Relaxed structures from a DFT study of the reaction O-H* + O-GeH3* → (O)2GeH2* + H2 (later ligand exchange; following O-H* + Ge2H6 → O-GeH3* + GeH4; the grafted Ge is bonded to one O of the surface; GeH3 = germyl) on amorphous SiO2 with 4.1 OH per nm²

They can include metastable forms and reference structures, such as a clean host or a free molecule. Learned potentials proposed many of the starting structures, and made any amorphous part.

A slab (GeH14O60Si29), relaxed in r2SCAN+rVV10 with the first 34 atoms held:
104
Lattice="12.0481 0 0 -0.1842 12.0409 0 0 0 25" pbc="T T F"
H 6.495 8.504 6
H 1.397 2.37 6.221
H 5.891 4.253 6.189
H 11.44 11.547 6.235
O 0.269 11.591 6.618
O 0.771 2.226 6.933
O 8.161 3.645 7.092
H 10.633 4.226 7.212
Si 6.606 3.958 7.436
Si 6.571 8.685 7.449
Si 0.771 0.764 7.654
O 7.192 10.182 7.744
H 2.94 4.14 7.884
Si 9.444 3.98 8.027
O 5.941 2.668 8.148
O 7.549 7.546 8.092
O 5.076 8.57 8.086
O 2.237 0.405 8.21
O 6.488 5.182 8.481
O 9.145 0.083 8.704
O 11.695 0.874 8.784
O 9.067 5.368 8.81
O 3.884 10.753 8.875
O 9.703 2.679 8.951
Si 7.654 6.183 8.968
Si 7.948 10.878 9.001
Si 3.326 0.06 9.347
Si 10.2 1.178 9.301
Si 4.285 9.267 9.312
O 8.806 9.659 9.647
O 2.968 8.441 9.835
O 6.863 11.426 10.101
O 5.329 9.28 10.562
O 2.308 11.819 10.685
Si 3.016 4.292 9.33
O 3.011 5.888 9.46
O 4.471 1.164 9.661
Si 5.368 2.514 9.67
O 4.385 3.746 9.989
O 1.808 3.586 10.153
O 7.317 6.418 10.535
Si 2.852 7.019 10.57
O 6.532 2.623 10.809
O 10.355 1.096 10.902
Si 9.196 9.468 11.214
O 1.407 6.791 11.274
O 10.684 9.986 11.493
O 11.731 3.277 11.558
O 4.135 7.027 11.575
Si 1.3 3.309 11.669
O 8.997 7.956 11.713
Si 7.108 11.49 11.705
O 9.046 3.178 11.787
Si 10.455 2.36 11.919
Si 4.96 8.4 11.91
O 7.971 0.86 12.029
Si 7.611 2.432 12.011
Si 7.652 7.079 11.965
Si 2.009 0.279 12.142
O 8.179 10.359 12.104
O 1.946 1.913 12.222
O 0.333 11.777 12.369
O 6.406 7.997 12.492
O 1.698 4.575 12.637
Si 1.177 6.122 12.738
O 5.866 11.328 12.729
O 3.965 9.256 12.848
Si 11.431 10.562 12.803
O 7.934 6.043 13.166
O 11.714 6.147 13.336
O 2.761 11.62 13.269
O 10.733 1.817 13.409
O 0.237 9.305 13.353
O 7.128 2.747 13.522
O 1.968 7.165 13.716
O 10.367 11.204 13.871
Si 3.367 10.273 13.957
Si 1.173 8.445 14.366
Si 5.95 11.276 14.381
Si 10.299 0.678 14.462
H 7.997 10.377 14.451
Si 8.248 6.45 14.723
O 9.706 7.189 14.734
O 8.742 0.914 14.796
Si 11.195 6.592 14.836
Si 7.389 1.842 14.874
O 2.28 9.494 14.884
O 7.129 10.253 14.854
O 4.569 10.675 14.938
O 6.227 0.724 14.964
H 0.759 3.322 15.13
H 7.018 8.309 15.141
O 7.116 7.375 15.378
O 0.15 7.752 15.42
O 8.391 5.097 15.618
O 11.242 0.911 15.762
O 11.156 5.306 15.813
H 9.311 4.945 15.9
H 7.59 3.69 16.061
O 7.345 2.751 16.182
Ge 0.434 4.186 16.333
H 11.064 0.397 16.551
H 1.592 5.082 16.748
H 11.869 3.425 17.49

A slab (GeH14O60Si29), relaxed in r2SCAN+rVV10 with the first 34 atoms held:
104
Lattice="12.0481 0 0 -0.1842 12.0409 0 0 0 25" pbc="T T F"
H 6.495 8.504 6
H 1.397 2.37 6.221
H 5.891 4.253 6.189
H 11.44 11.547 6.235
O 0.269 11.591 6.618
O 0.771 2.226 6.933
O 8.161 3.645 7.092
H 10.633 4.226 7.212
Si 6.606 3.958 7.436
Si 6.571 8.685 7.449
Si 0.771 0.764 7.654
O 7.192 10.182 7.744
H 2.94 4.14 7.884
Si 9.444 3.98 8.027
O 5.941 2.668 8.148
O 7.549 7.546 8.092
O 5.076 8.57 8.086
O 2.237 0.405 8.21
O 6.488 5.182 8.481
O 9.145 0.083 8.704
O 11.695 0.874 8.784
O 9.067 5.368 8.81
O 3.884 10.753 8.875
O 9.703 2.679 8.951
Si 7.654 6.183 8.968
Si 7.948 10.878 9.001
Si 3.326 0.06 9.347
Si 10.2 1.178 9.301
Si 4.285 9.267 9.312
O 8.806 9.659 9.647
O 2.968 8.441 9.835
O 6.863 11.426 10.101
O 5.329 9.28 10.562
O 2.308 11.819 10.685
Si 3.019 4.285 9.326
O 3.009 5.881 9.46
O 4.47 1.165 9.66
Si 5.365 2.514 9.664
O 4.39 3.749 9.99
O 1.817 3.55 10.131
O 7.327 6.419 10.535
Si 2.852 7.017 10.564
O 6.538 2.626 10.787
O 10.359 1.1 10.902
Si 9.179 9.495 11.222
O 1.403 6.786 11.259
O 10.651 10.042 11.517
O 11.757 3.268 11.552
O 4.132 7.026 11.575
O 9.057 3.198 11.726
Si 1.325 3.283 11.655
O 9.024 7.97 11.685
Si 7.089 11.507 11.713
Si 10.46 2.377 11.902
Si 4.98 8.386 11.913
O 7.971 0.875 12.03
Si 7.63 2.451 11.972
Si 7.702 7.077 11.957
Si 1.994 0.26 12.14
O 8.128 10.348 12.106
O 1.967 1.895 12.224
O 0.308 11.795 12.369
O 6.415 7.939 12.504
O 1.763 4.555 12.596
Si 1.176 6.077 12.702
O 5.835 11.398 12.738
Si 11.397 10.597 12.835
O 4.018 9.228 12.898
O 8.072 6.035 13.128
O 11.71 6.023 13.287
O 2.715 11.556 13.259
O 10.68 1.868 13.409
O 0.18 9.324 13.388
O 7.153 2.82 13.475
O 1.914 7.132 13.714
O 10.358 11.262 13.907
H 5.132 5.181 14.044
Si 3.337 10.235 13.973
Si 1.085 8.402 14.366
Si 5.879 11.402 14.395
Si 10.288 0.731 14.486
Si 8.369 6.46 14.687
O 8.718 0.967 14.817
Si 7.396 1.94 14.841
H 7.621 8.668 14.813
O 6.18 0.871 14.945
Si 11.426 6.193 14.905
O 8.371 8.057 14.867
O 2.25 9.414 14.876
O 7.068 10.432 14.935
O 4.51 10.756 14.943
H 7.967 10.772 14.871
O 9.854 6.003 15.134
Ge 5.492 5.835 15.367
H 5.202 7.331 15.373
O 0.032 7.644 15.362
O 7.281 5.66 15.591
O 0.094 5.002 15.746
O 11.216 0.845 15.8
H 7.494 3.89 15.956
O 7.438 2.927 16.099
H 0.931 5.198 16.169
H 11.233 1.679 16.274
H 4.905 5.121 16.569

A slab (GeH14O60Si29), relaxed in r2SCAN+rVV10 with the first 34 atoms held:
104
Lattice="12.0481 0 0 -0.1842 12.0409 0 0 0 25" pbc="T T F"
H 6.495 8.504 6
H 1.397 2.37 6.221
H 5.891 4.253 6.189
H 11.44 11.547 6.236
O 0.269 11.59 6.618
O 0.771 2.226 6.933
O 8.161 3.645 7.092
H 10.634 4.226 7.212
Si 6.606 3.958 7.436
Si 6.571 8.685 7.449
Si 0.771 0.764 7.654
O 7.192 10.182 7.744
H 2.94 4.14 7.884
Si 9.444 3.98 8.027
O 5.941 2.668 8.148
O 7.549 7.546 8.092
O 5.076 8.57 8.086
O 2.237 0.405 8.21
O 6.488 5.182 8.481
O 9.145 0.083 8.704
O 11.695 0.874 8.784
O 9.067 5.368 8.81
O 3.884 10.753 8.875
O 9.703 2.679 8.951
Si 7.654 6.183 8.968
Si 7.948 10.878 9
Si 3.326 0.06 9.346
Si 10.2 1.178 9.301
Si 4.285 9.267 9.312
O 8.806 9.659 9.647
O 2.968 8.441 9.835
O 6.863 11.426 10.101
O 5.329 9.28 10.562
O 2.308 11.819 10.685
Si 3.014 4.292 9.33
O 3.011 5.889 9.459
O 4.472 1.164 9.661
Si 5.367 2.515 9.67
O 4.384 3.746 9.989
O 1.806 3.587 10.154
O 7.318 6.419 10.535
Si 2.853 7.019 10.569
O 6.531 2.625 10.809
O 10.354 1.096 10.902
Si 9.196 9.469 11.214
O 1.408 6.791 11.273
O 10.684 9.988 11.494
O 11.731 3.275 11.561
O 4.136 7.027 11.574
Si 1.3 3.308 11.669
O 8.998 7.957 11.714
Si 7.107 11.49 11.704
O 9.046 3.178 11.785
Si 10.455 2.359 11.92
Si 4.961 8.4 11.91
O 7.969 0.861 12.028
Si 7.61 2.433 12.01
Si 7.653 7.079 11.965
Si 2.009 0.279 12.142
O 8.179 10.36 12.104
O 1.948 1.913 12.222
O 0.332 11.78 12.369
O 6.406 7.996 12.492
O 1.698 4.575 12.637
Si 1.177 6.122 12.737
O 5.866 11.327 12.728
O 3.966 9.256 12.846
Si 11.432 10.563 12.804
O 7.936 6.042 13.165
O 11.714 6.147 13.336
O 0.242 9.307 13.35
O 2.76 11.619 13.27
O 10.729 1.817 13.411
O 7.128 2.75 13.521
O 1.968 7.163 13.717
O 10.369 11.202 13.875
Si 3.368 10.272 13.956
Si 1.175 8.445 14.365
H 7.997 10.377 14.45
Si 5.95 11.275 14.38
Si 10.296 0.677 14.463
Si 8.249 6.448 14.722
O 9.706 7.188 14.734
O 8.737 0.912 14.791
Si 11.196 6.594 14.837
Si 7.385 1.842 14.872
O 2.283 9.492 14.884
O 7.129 10.255 14.855
O 4.569 10.675 14.938
O 6.221 0.725 14.96
H 0.693 3.271 15.119
H 7.017 8.306 15.139
O 7.117 7.372 15.377
O 0.148 7.757 15.418
O 8.393 5.094 15.616
O 11.229 0.917 15.767
O 11.162 5.309 15.817
H 9.312 4.941 15.899
H 7.589 3.687 16.061
O 7.34 2.749 16.182
Ge 0.444 4.18 16.306
H 11.098 0.358 16.535
H 1.638 5.062 16.637
H 11.921 3.465 17.512

A slab (GeH14O60Si29), relaxed in r2SCAN+rVV10 with the first 34 atoms held:
104
Lattice="12.0481 0 0 -0.1842 12.0409 0 0 0 25" pbc="T T F"
H 6.495 8.504 6
H 1.397 2.37 6.221
H 5.891 4.253 6.189
H 11.44 11.547 6.235
O 0.269 11.591 6.618
O 0.771 2.226 6.933
O 8.161 3.645 7.092
H 10.633 4.226 7.212
Si 6.606 3.958 7.436
Si 6.571 8.685 7.449
Si 0.771 0.764 7.654
O 7.192 10.182 7.744
H 2.94 4.14 7.884
Si 9.444 3.98 8.027
O 5.941 2.668 8.148
O 7.549 7.546 8.092
O 5.076 8.57 8.086
O 2.237 0.405 8.21
O 6.488 5.182 8.481
O 9.145 0.083 8.704
O 11.695 0.874 8.784
O 9.067 5.368 8.81
O 3.884 10.753 8.875
O 9.703 2.679 8.951
Si 7.654 6.183 8.968
Si 7.948 10.878 9.001
Si 3.326 0.06 9.347
Si 10.2 1.178 9.301
Si 4.285 9.267 9.312
O 8.806 9.659 9.647
O 2.968 8.441 9.835
O 6.863 11.426 10.101
O 5.329 9.28 10.562
O 2.308 11.819 10.685
Si 3.015 4.292 9.33
O 3.011 5.889 9.459
O 4.472 1.164 9.661
Si 5.367 2.514 9.67
O 4.384 3.746 9.988
O 1.807 3.587 10.154
O 7.318 6.419 10.535
Si 2.853 7.019 10.569
O 6.531 2.624 10.81
O 10.354 1.096 10.902
Si 9.196 9.469 11.214
O 1.408 6.791 11.273
O 10.685 9.988 11.493
O 11.731 3.275 11.56
O 4.136 7.027 11.574
Si 1.3 3.309 11.67
O 8.998 7.957 11.713
Si 7.108 11.49 11.705
O 9.045 3.178 11.784
Si 10.454 2.36 11.919
Si 4.961 8.4 11.91
O 7.969 0.86 12.029
Si 7.61 2.432 12.01
Si 7.653 7.079 11.965
Si 2.009 0.279 12.142
O 8.18 10.36 12.104
O 1.948 1.914 12.222
O 0.332 11.781 12.368
O 6.406 7.996 12.492
O 1.697 4.575 12.638
Si 1.178 6.123 12.737
O 5.866 11.326 12.728
O 3.966 9.256 12.847
Si 11.433 10.562 12.802
O 7.937 6.042 13.165
O 11.714 6.15 13.334
O 0.244 9.307 13.348
O 2.76 11.619 13.27
O 10.727 1.818 13.41
O 7.13 2.749 13.522
O 1.969 7.164 13.717
O 10.371 11.2 13.876
Si 3.368 10.273 13.956
Si 1.175 8.446 14.364
Si 5.951 11.274 14.38
Si 10.3 0.676 14.463
H 7.999 10.377 14.456
Si 8.25 6.446 14.723
O 9.707 7.189 14.735
O 8.742 0.913 14.794
Si 11.197 6.595 14.835
Si 7.389 1.841 14.873
O 2.282 9.493 14.884
O 7.129 10.251 14.854
O 4.57 10.675 14.938
O 6.226 0.723 14.96
H 0.678 3.264 15.091
H 7.017 8.302 15.141
O 7.116 7.368 15.378
O 0.148 7.759 15.417
O 8.397 5.091 15.614
O 11.241 0.913 15.762
O 11.166 5.307 15.811
H 9.315 4.939 15.898
H 7.589 3.687 16.063
O 7.339 2.749 16.182
Ge 0.464 4.185 16.276
H 11.178 0.295 16.492
H 1.667 5.076 16.555
H 11.985 3.485 17.511

A slab (GeH12O60Si29), relaxed in r2SCAN+rVV10 with the first 34 atoms held:
102
Lattice="12.0481 0 0 -0.1842 12.0409 0 0 0 25" pbc="T T F"
H 6.495 8.504 6
H 1.397 2.37 6.221
H 5.891 4.253 6.189
H 11.44 11.547 6.235
O 0.269 11.591 6.618
O 0.771 2.226 6.933
O 8.161 3.645 7.092
H 10.633 4.226 7.212
Si 6.606 3.958 7.436
Si 6.571 8.685 7.449
Si 0.771 0.764 7.654
O 7.192 10.182 7.744
H 2.94 4.14 7.884
Si 9.444 3.98 8.027
O 5.941 2.668 8.148
O 7.549 7.546 8.092
O 5.076 8.57 8.086
O 2.237 0.405 8.21
O 6.488 5.182 8.481
O 9.145 0.083 8.704
O 11.695 0.874 8.784
O 9.067 5.368 8.81
O 3.884 10.753 8.875
O 9.703 2.679 8.951
Si 7.654 6.183 8.968
Si 7.948 10.878 9.001
Si 3.326 0.06 9.347
Si 10.2 1.178 9.301
Si 4.285 9.267 9.312
O 8.806 9.659 9.647
O 2.968 8.441 9.835
O 6.863 11.426 10.101
O 5.329 9.28 10.562
O 2.308 11.819 10.685
Si 3.013 4.298 9.332
O 3.009 5.894 9.464
O 4.471 1.164 9.66
Si 5.364 2.515 9.669
O 4.384 3.748 9.987
O 1.805 3.6 10.161
O 7.319 6.42 10.535
Si 2.849 7.022 10.578
O 6.529 2.619 10.809
O 10.348 1.094 10.903
Si 9.203 9.469 11.211
O 1.412 6.792 11.294
O 10.69 9.995 11.479
O 11.729 3.274 11.556
O 4.138 7.03 11.577
Si 1.298 3.319 11.677
O 9.003 7.958 11.711
Si 7.111 11.486 11.703
O 9.042 3.177 11.78
Si 10.454 2.36 11.918
Si 4.963 8.402 11.912
O 7.965 0.857 12.044
Si 7.61 2.43 12.007
Si 7.658 7.081 11.964
Si 2.014 0.292 12.14
O 8.188 10.36 12.103
O 1.957 1.924 12.217
O 0.332 11.803 12.366
O 6.411 7.997 12.493
O 1.683 4.579 12.654
O 5.87 11.307 12.723
Si 1.176 6.129 12.764
O 3.968 9.26 12.847
Si 11.441 10.574 12.786
O 7.946 6.039 13.159
O 0.27 9.328 13.316
O 2.77 11.632 13.265
O 10.72 1.822 13.409
O 11.712 6.175 13.362
O 7.131 2.749 13.522
O 1.971 7.179 13.733
O 10.367 11.199 13.86
Si 3.375 10.285 13.952
Si 1.182 8.473 14.357
H 7.99 10.299 14.376
Si 5.967 11.248 14.373
Si 10.318 0.672 14.464
Si 8.273 6.434 14.715
O 9.698 7.236 14.72
O 8.774 0.958 14.842
O 7.146 10.226 14.84
Si 7.392 1.834 14.864
Si 11.198 6.651 14.854
O 2.284 9.52 14.884
O 4.58 10.671 14.937
O 6.255 0.697 14.951
H 7.023 8.258 15.19
O 7.125 7.319 15.403
O 0.133 7.834 15.413
O 8.461 5.065 15.564
O 11.285 0.869 15.749
O 11.229 5.411 15.878
H 7.354 3.723 15.964
O 7.28 2.774 16.161
H 11.449 0.12 16.323
H 10.092 3.057 16.307
Ge 9.857 4.525 16.556
H 9.619 4.994 17.979

A slab (GeH12O60Si29), relaxed in r2SCAN+rVV10 with the first 34 atoms held:
102
Lattice="12.0481 0 0 -0.1842 12.0409 0 0 0 25" pbc="T T F"
H 6.495 8.504 6
H 1.397 2.37 6.221
H 5.891 4.253 6.189
H 11.44 11.547 6.235
O 0.269 11.591 6.618
O 0.771 2.226 6.933
O 8.161 3.645 7.092
H 10.633 4.226 7.212
Si 6.606 3.958 7.436
Si 6.571 8.685 7.449
Si 0.771 0.764 7.654
O 7.192 10.182 7.744
H 2.94 4.14 7.884
Si 9.444 3.98 8.027
O 5.941 2.668 8.148
O 7.549 7.546 8.092
O 5.076 8.57 8.086
O 2.237 0.405 8.21
O 6.488 5.182 8.481
O 9.145 0.083 8.704
O 11.695 0.874 8.784
O 9.067 5.368 8.81
O 3.884 10.753 8.875
O 9.703 2.679 8.951
Si 7.654 6.183 8.968
Si 7.948 10.878 9.001
Si 3.326 0.06 9.347
Si 10.2 1.178 9.301
Si 4.285 9.267 9.312
O 8.806 9.659 9.647
O 2.968 8.441 9.835
O 6.863 11.426 10.101
O 5.329 9.28 10.562
O 2.308 11.819 10.685
Si 3.016 4.297 9.331
O 3.013 5.893 9.461
O 4.471 1.164 9.659
Si 5.365 2.514 9.668
O 4.386 3.748 9.987
O 1.809 3.597 10.159
O 7.321 6.415 10.537
Si 2.85 7.021 10.574
O 6.53 2.613 10.807
O 10.348 1.095 10.903
Si 9.202 9.469 11.212
O 1.408 6.787 11.283
O 11.73 3.278 11.549
O 10.689 9.992 11.49
O 4.136 7.029 11.577
Si 1.298 3.317 11.674
O 9.002 7.956 11.711
Si 7.111 11.486 11.703
O 9.041 3.181 11.765
Si 10.452 2.366 11.911
Si 4.961 8.402 11.911
Si 7.611 2.432 12.004
Si 7.656 7.081 11.964
Si 2.011 0.285 12.142
O 7.963 0.857 12.055
O 8.184 10.358 12.1
O 1.95 1.92 12.219
O 0.332 11.794 12.373
O 6.408 7.995 12.491
O 1.685 4.578 12.651
O 5.867 11.307 12.72
Si 1.175 6.129 12.754
O 3.968 9.259 12.847
Si 11.426 10.578 12.803
O 7.943 6.048 13.172
O 2.77 11.628 13.266
O 10.712 1.838 13.407
O 11.71 6.163 13.351
O 0.239 9.329 13.356
O 7.136 2.768 13.516
O 1.964 7.184 13.719
O 10.34 11.222 13.849
Si 3.375 10.282 13.956
Si 1.176 8.469 14.369
Si 5.966 11.26 14.369
Si 10.317 0.686 14.47
H 8.024 10.368 14.454
Si 8.258 6.472 14.72
O 9.705 7.232 14.732
Si 11.2 6.631 14.843
O 7.151 10.248 14.848
O 6.259 0.712 14.935
O 8.785 1.008 14.875
Si 7.386 1.859 14.864
O 2.289 9.51 14.885
O 4.584 10.674 14.935
H 7.04 8.331 15.169
O 7.127 7.39 15.388
O 0.148 7.79 15.423
O 8.415 5.117 15.611
O 11.312 0.718 15.743
O 11.202 5.359 15.841
H 7.344 3.748 15.96
H 11.426 1.539 16.222
O 7.24 2.801 16.154
H 9.926 3.219 16.73
Ge 9.788 4.726 16.689
H 9.597 5.455 18.006

A slab (GeH12O60Si29), relaxed in r2SCAN+rVV10 with the first 34 atoms held:
102
Lattice="12.0481 0 0 -0.1842 12.0409 0 0 0 25" pbc="T T F"
H 6.495 8.504 6
H 1.397 2.37 6.221
H 5.891 4.253 6.189
H 11.44 11.547 6.236
O 0.269 11.59 6.618
O 0.771 2.226 6.933
O 8.161 3.645 7.092
H 10.634 4.226 7.212
Si 6.606 3.958 7.436
Si 6.571 8.685 7.449
Si 0.771 0.764 7.654
O 7.192 10.182 7.744
H 2.94 4.14 7.884
Si 9.444 3.98 8.027
O 5.941 2.668 8.148
O 7.549 7.546 8.092
O 5.076 8.57 8.086
O 2.237 0.405 8.21
O 6.488 5.182 8.481
O 9.145 0.083 8.704
O 11.695 0.874 8.784
O 9.067 5.368 8.81
O 3.884 10.753 8.875
O 9.703 2.679 8.951
Si 7.654 6.183 8.968
Si 7.948 10.878 9
Si 3.326 0.06 9.346
Si 10.2 1.178 9.301
Si 4.285 9.267 9.312
O 8.806 9.659 9.647
O 2.968 8.441 9.835
O 6.863 11.426 10.101
O 5.329 9.28 10.562
O 2.308 11.819 10.685
Si 3.013 4.298 9.331
O 3.011 5.894 9.461
O 4.471 1.164 9.66
Si 5.364 2.515 9.669
O 4.383 3.747 9.987
O 1.804 3.601 10.159
O 7.32 6.421 10.535
Si 2.851 7.021 10.576
O 6.529 2.619 10.808
O 10.347 1.094 10.903
Si 9.201 9.47 11.212
O 1.412 6.791 11.289
O 10.688 9.998 11.483
O 11.729 3.274 11.554
O 4.138 7.029 11.577
Si 1.298 3.319 11.676
O 9.003 7.958 11.713
Si 7.11 11.486 11.703
O 9.041 3.178 11.776
Si 10.452 2.362 11.917
Si 4.963 8.401 11.911
O 7.962 0.857 12.045
Si 7.609 2.432 12.006
Si 7.658 7.08 11.965
Si 2.013 0.291 12.14
O 8.187 10.361 12.103
O 1.957 1.923 12.216
O 0.33 11.804 12.366
O 6.41 7.995 12.494
O 1.683 4.579 12.652
O 5.869 11.305 12.722
Si 1.176 6.129 12.759
O 3.966 9.258 12.846
Si 11.438 10.577 12.79
O 7.947 6.038 13.16
O 0.265 9.331 13.322
O 2.768 11.63 13.265
O 10.716 1.826 13.409
O 11.711 6.177 13.354
O 7.129 2.754 13.519
O 1.97 7.18 13.728
O 10.367 11.205 13.867
Si 3.373 10.283 13.952
Si 1.18 8.471 14.357
H 8.001 10.322 14.416
Si 5.965 11.25 14.373
Si 10.315 0.68 14.468
Si 8.273 6.43 14.716
O 9.699 7.23 14.725
O 8.771 0.965 14.844
Si 11.199 6.644 14.848
O 7.142 10.229 14.847
O 6.251 0.7 14.945
Si 7.386 1.839 14.863
O 2.284 9.517 14.884
O 4.579 10.67 14.936
H 7.019 8.252 15.186
O 7.125 7.314 15.406
O 0.135 7.826 15.412
O 8.462 5.061 15.567
O 11.275 0.881 15.757
O 11.234 5.394 15.861
H 7.36 3.725 15.965
O 7.263 2.777 16.159
H 11.492 0.12 16.298
H 10.067 3.077 16.415
Ge 9.853 4.559 16.587
H 9.621 5.107 17.983

A slab (GeH12O60Si29), relaxed in r2SCAN+rVV10 with the first 34 atoms held:
102
Lattice="12.0481 0 0 -0.1842 12.0409 0 0 0 25" pbc="T T F"
H 6.495 8.504 6
H 1.397 2.37 6.221
H 5.891 4.253 6.189
H 11.44 11.547 6.235
O 0.269 11.591 6.618
O 0.771 2.226 6.933
O 8.161 3.645 7.092
H 10.633 4.226 7.212
Si 6.606 3.958 7.436
Si 6.571 8.685 7.449
Si 0.771 0.764 7.654
O 7.192 10.182 7.744
H 2.94 4.14 7.884
Si 9.444 3.98 8.027
O 5.941 2.668 8.148
O 7.549 7.546 8.092
O 5.076 8.57 8.086
O 2.237 0.405 8.21
O 6.488 5.182 8.481
O 9.145 0.083 8.704
O 11.695 0.874 8.784
O 9.067 5.368 8.81
O 3.884 10.753 8.875
O 9.703 2.679 8.951
Si 7.654 6.183 8.968
Si 7.948 10.878 9.001
Si 3.326 0.06 9.347
Si 10.2 1.178 9.301
Si 4.285 9.267 9.312
O 8.806 9.659 9.647
O 2.968 8.441 9.835
O 6.863 11.426 10.101
O 5.329 9.28 10.562
O 2.308 11.819 10.685
Si 3.037 4.285 9.314
O 3.052 5.883 9.421
O 4.464 1.164 9.653
Si 5.358 2.509 9.658
O 4.401 3.753 9.989
O 1.838 3.531 10.098
O 7.326 6.402 10.54
Si 2.848 7.004 10.532
O 6.518 2.592 10.786
O 10.35 1.113 10.899
O 1.37 6.732 11.152
Si 9.136 9.51 11.255
O 11.744 3.311 11.445
O 9.011 3.238 11.624
Si 1.312 3.279 11.61
O 4.108 7.022 11.567
O 8.998 7.973 11.687
O 10.549 10.104 11.718
Si 7.054 11.526 11.714
Si 10.43 2.454 11.811
Si 4.962 8.378 11.908
Si 7.621 2.455 11.955
Si 7.68 7.072 11.96
Si 1.975 0.24 12.142
O 7.97 0.877 12.055
O 8.039 10.327 12.117
O 1.905 1.878 12.207
O 0.309 11.74 12.398
O 1.761 4.548 12.546
O 6.394 7.929 12.502
Si 1.151 6.065 12.616
O 5.783 11.448 12.722
O 4.019 9.229 12.899
Si 11.342 10.662 13.016
O 11.693 5.956 13.217
O 8.05 6.057 13.162
O 10.61 2.027 13.334
O 2.698 11.539 13.266
O 7.171 2.862 13.455
O 1.863 7.192 13.556
O 0.001 9.345 13.654
Si 3.317 10.21 13.979
O 10.468 11.509 14.128
Si 1.042 8.334 14.4
Si 5.847 11.442 14.376
Si 10.329 1.027 14.554
Si 8.377 6.538 14.686
Si 7.366 2.017 14.847
Si 11.428 5.987 14.843
H 7.668 8.759 14.764
O 6.182 0.909 14.924
O 8.746 1.127 14.918
O 8.397 8.131 14.89
O 2.234 9.36 14.865
O 7.074 10.507 14.904
O 4.495 10.765 14.937
H 7.947 10.919 14.907
O 9.847 6.035 15.12
O 0.137 7.367 15.383
O -0.066 4.606 15.49
O 7.268 5.776 15.628
O 11.258 1.624 15.739
H 7.22 3.989 15.882
O 7.309 3.039 16.079
Ge 11.36 3.252 16.496
H 7.076 6.2 16.468
H 9.945 3.628 16.903
H 0.379 3.06 17.55
